Calculated properties

## Pb$_{3}$MgS$_{2}$Se$_{2}$ in R$\bar{3}$m
DFT-HSE06 results
unit cell dimension a: 4.142 Å
unit-cell edge length c: 41.35 Å
density: 7.038 g/cm^3
nearest-neighbor distance averaged over all atoms: 2.916 Å
shortest interatomic distance d$_{min}$: 2.744 Å